{"formula": "rutile vanadium dioxide", "sg": "P42/mnm, no. 136", "case": "F replacing O, 1 of 16 replaced", "xc": "HSE06 hybrid DFT", "remark": "doubtful: it includes the strain energy of another functional's geometry", "substitution energy [eV]": -2.08}
{"formula": "MgPt2Al intermetallic", "sg": "I4/mmm, no. 139", "case": "In replacing Mg, 1 of 8 replaced", "xc": "PET-MAD-S 1.6 (machine-learned potential)", "substitution energy [eV]": 1.46}
{"formula": "In2Si2O7 (indium disilicate)", "sg": "C2/m, no. 12", "case": "Fe replacing Si, 1 of 8 replaced", "xc": "r2SCAN meta-GGA", "substitution energy [eV]": 6.23}
{"formula": "KCd2Zn2As3", "sg": "R-3m", "case": "P substituting for As (4-fold site), 1 in 12", "xc": "r2SCAN meta-GGA", "substitution energy [eV]": 0.04}
{"formula": "LaNiAuSn2 intermetallic", "sg": "Cmme, no. 67", "case": "Bi replacing Sn (5-fold site), 1 of 12 replaced", "xc": "DFT (PBEsol)", "substitution energy [eV]": 0.49}
{"formula": "L12 AgPt3", "sg": "Pm-3m, no. 221", "case": "Ti replacing Ag, 1 of 8 replaced", "xc": "DFT (PBEsol)", "substitution energy [eV]": -3.95}
{"formula": "LuVO4 (lutetium orthovanadate)", "sg": "C2/c, no. 15", "case": "Sc replacing Lu, 1 of 4 replaced", "xc": "DFT (PBEsol)", "remark": "doubtful: it relaxed to a cell whose proportions differ from the given one's by over 8%", "substitution energy [eV]": 0.65}
{"formula": "ordered SnS1.5Se0.5", "sg": "P3m1, no. 156", "case": "As replacing S (site 4 of 6), 1 of 18 replaced", "xc": "r2SCAN meta-GGA", "remark": "doubtful: it includes the strain energy of another functional's geometry", "substitution energy [eV]": 2.08}
{"formula": "Au7Zn intermetallic", "sg": "Fm-3m, no. 225", "case": "In replacing Zn, 1 of 4 replaced", "xc": "DFT (PBEsol)", "substitution energy [eV]": -0.08}
{"formula": "LaAu2ZnAl2 intermetallic", "sg": "C2/m, no. 12", "case": "Cd replacing Au, 1 of 8 replaced", "xc": "MACE-MPA-0 (machine-learned potential)", "substitution energy [eV]": 1.27}
{"formula": "InAl6Sb7", "sg": "R3m", "case": "Hg substituting for In, 1 in 4", "xc": "r2SCAN meta-GGA", "substitution energy [eV]": 0.90}
{"formula": "ScRu2Ga2 intermetallic", "sg": "P4/mbm, no. 127", "case": "Ge replacing Ga, 1 of 12 replaced", "xc": "HSE06 hybrid DFT", "substitution energy [eV]": 0.10}
{"formula": "B6C", "sg": "R-3m, no. 166", "case": "Ge replacing B (next to 1 C), 1 of 48 replaced", "xc": "SCAN+rVV10", "remark": "doubtful: it includes the strain energy of another functional's geometry", "substitution energy [eV]": 2.81}
{"formula": "AgITe3", "sg": "Pmna, no. 53", "case": "Se replacing Te (3-fold site), 1 of 24 replaced", "xc": "r2SCAN meta-GGA", "substitution energy [eV]": 0.00}
{"formula": "Ag2BiInS4 (silver bismuth indium sulfide)", "sg": "Pmn21, no. 31", "case": "Si replacing In, 1 of 4 replaced", "xc": "BEEF-vdW", "remark": "doubtful: it includes the strain energy of another functional's geometry", "substitution energy [eV]": 0.14}
{"formula": "VIrCoGa", "sg": "F-43m", "case": "Au substituting for Co, 1 in 8", "xc": "DFT (PBEsol)", "substitution energy [eV]": 1.55}